DFT results

With r²SCAN+D3(BJ), we obtain for a sheet of BiSbSe2Te (R3m) (1 layer) a hole effective mass m_h* harmonically averaged over directions of 0.485 mₑ.